DFT results

## MoO₃ (P2₁)
r2SCAN meta-GGA results
ion-clamped dielectric constant: 5.41
observed: MoO3 (Pnma): electronic permittivity = 5.31

## CdZn(SeCN)₄ (I4̄)
r2SCAN meta-GGA results
ion-clamped dielectric constant: 3.41
lowest optical phonon frequency at Γ: 42 cm⁻¹
max. Gamma-point phonon frequency (incl. LO/TO splitting): 2215 cm⁻¹

## rutile MgF₂
r2SCAN meta-GGA results
ion-clamped dielectric constant: 1.95
lowest optical phonon frequency at Γ: 85 cm⁻¹
max. Gamma-point phonon frequency (incl. LO/TO splitting): 623 cm⁻¹
observed: electronic permittivity = 1.9 (rutile)

## Li₃Sr₂Cl₇ (C2/m)
DFT (PBEsol) results
ion-clamped dielectric constant: 3.17
lowest optical phonon frequency at Γ: 48 cm⁻¹
max. Gamma-point phonon frequency (incl. LO/TO splitting): 417 cm⁻¹
mean polar phonon frequency: 73 cm⁻¹

## HgPdS₂ (P2₁/c)
r2SCAN meta-GGA results
ion-clamped dielectric constant: 11.16

## K₄Ta₄Si₃O₁₈ (P4̄3m)
r2SCAN meta-GGA results
ion-clamped dielectric constant: 3.56
lowest optical phonon frequency at Γ: 60 cm⁻¹
max. Gamma-point phonon frequency (incl. LO/TO splitting): 1138 cm⁻¹
mean polar phonon frequency: 220 cm⁻¹

## NdAgTi₂O₆ (R32)
r2SCAN meta-GGA results
ion-clamped dielectric constant: 6.61
lowest optic-mode frequency ω_opt,min: -107 cm⁻¹
max. Gamma-point phonon frequency (incl. LO/TO splitting): 816 cm⁻¹
largest principal refractive index: 2.59
largest principal Born effective charge of Ti: 7.16 e

## CaC2-type BaO₂
r2SCAN meta-GGA results
ion-clamped dielectric constant: 3.38

## Mg₃BiN (Pm3̄m)
r2SCAN meta-GGA results
ion-clamped dielectric constant: 11.84

## PbSnS₂ (P2₁/m)
r2SCAN meta-GGA results
ion-clamped dielectric constant: 12.08

## Ca2ScAsO6 (R-3)
r2SCAN meta-GGA results
ion-clamped dielectric constant: 4.00
lowest optical phonon frequency at Γ: 65 cm⁻¹
max. Gamma-point phonon frequency (incl. LO/TO splitting): 805 cm⁻¹
mean polar phonon frequency: 145 cm⁻¹

## montroydite (HgO)
DFT (PBEsol) results
ion-clamped dielectric constant: 6.00
lowest optical phonon frequency at Γ: 35 cm⁻¹
max. Gamma-point phonon frequency (incl. LO/TO splitting): 657 cm⁻¹
total bandwidth of hyperbolic dispersion: 235 cm⁻¹

## ErSc₃O₆ (Cc)
DFT (PBEsol) results
ion-clamped dielectric constant: 4.50
lowest optical phonon frequency at Γ: 107 cm⁻¹
max. Gamma-point phonon frequency (incl. LO/TO splitting): 685 cm⁻¹
mean polar phonon frequency: 325 cm⁻¹

## LuAlF₆ (I4/m)
r2SCAN meta-GGA results
ion-clamped dielectric constant: 1.93
lowest optical phonon frequency at Γ: -25 cm⁻¹
max. Gamma-point phonon frequency (incl. LO/TO splitting): 718 cm⁻¹

## Rb₆W₂MoO₁₂ (Fddd)
r2SCAN meta-GGA results
ion-clamped dielectric constant: 2.43
lowest optical phonon frequency at Γ: 7 cm⁻¹
max. Gamma-point phonon frequency (incl. LO/TO splitting): 937 cm⁻¹

## LuGaF₆ (P2₁/c)
r2SCAN meta-GGA results
ion-clamped dielectric constant: 2.08
lowest optical phonon frequency at Γ: 45 cm⁻¹
max. Gamma-point phonon frequency (incl. LO/TO splitting): 642 cm⁻¹

## SrSO₄ (P2₁/c)
r2SCAN meta-GGA results
ion-clamped dielectric constant: 2.65

## CsAl₂S₃Br (C2)
r2SCAN meta-GGA results
ion-clamped dielectric constant: 3.16

## CdGe₂S₄ (I4̄)
r2SCAN meta-GGA results
ion-clamped dielectric constant: 7.89

## K2Nb2Si3O12 (P213)
DFT (PBEsol) results
ion-clamped dielectric constant: 3.66
lowest optical phonon frequency at Γ: 35 cm⁻¹
max. Gamma-point phonon frequency (incl. LO/TO splitting): 1105 cm⁻¹
wavenumber span over which the real part of the dielectric function ε1 is negative, within 770 to 1250 cm⁻¹: 191 cm⁻¹

## HoBiCd₂O₆ (R3)
DFT (PBEsol) results
ion-clamped dielectric constant: 5.53
lowest optical phonon frequency at Γ: 88 cm⁻¹
max. Gamma-point phonon frequency (incl. LO/TO splitting): 624 cm⁻¹

## Li3MgZrN3 (R3m)
r2SCAN meta-GGA results
ion-clamped dielectric constant: 6.04
lowest optical phonon frequency at Γ: 130 cm⁻¹
max. Gamma-point phonon frequency (incl. LO/TO splitting): 700 cm⁻¹
frequency of the softest polar mode: 130 cm⁻¹
static birefringence Δn(0): 2.84

## 2H-MoSe₂ (P6₃/mmc)
r2SCAN meta-GGA results
ion-clamped dielectric constant: 12.79
observed: electronic permittivity = 17.1 (2H, in the basal plane, infrared reflectivity)

## Cs₂Na₃(CN₂)₂(N₃) (Fmmm)
r2SCAN meta-GGA results
ion-clamped dielectric constant: 2.89
lowest optic-mode frequency ω_opt,min: -77 cm⁻¹
max. Gamma-point phonon frequency (incl. LO/TO splitting): 2186 cm⁻¹